KNa2SbO4 in I-42m; SevenNet-0+D3(BJ) (machine-learned potential); bulk modulus: 36 GPa
Mg2ZrIn in P4/mmm; HSE06; bulk modulus: 71 GPa